Simulation summary

tetragonal Pd₄Ag₂MgZn (P4/mmm, no. 123) by PBEsol (remark: without LO-TO splitting) → top zone-centre optical mode 305 1/cm
Ta2Co2Al (P4/mbm) by PBEsol (remark: without LO-TO splitting) → top zone-centre optical mode 327 1/cm
cubic ScHfIrCo (F4̄3m, no. 216) by MACE-MPA-0 (machine-learned potential) (remark: without LO-TO splitting) → top zone-centre optical mode 232 1/cm
tetragonal TaSiC₂ (P4̄m2, no. 115), on the lattice of TiSiC2 by PET-MAD-S 1.6 (machine-learned potential) (remark: without LO-TO splitting) → top zone-centre optical mode 810 1/cm
δ-TiH2 (Fm-3m) by PET-MAD-S 1.6 (machine-learned potential) (remark: doubtful: the cells may differ in a second way, such as a distortion that only some of them made, so their differences needn't come from the stated change; without LO-TO splitting) → top zone-centre optical mode 1327 1/cm
tetragonal NiIn₄Ag (P4/mmm, no. 123) by PBEsol (remark: without LO-TO splitting) → top zone-centre optical mode 151 1/cm
In3Sn (P63/mmc) by MACE-MPA-0 (machine-learned potential) (remark: without LO-TO splitting) → top zone-centre optical mode 96 1/cm
rock-salt YN (Fm-3m), +1.6% biaxial strain in the (110) plane, other dimensions held by HSE06 (remark: without LO-TO splitting) → top zone-centre optical mode 199 1/cm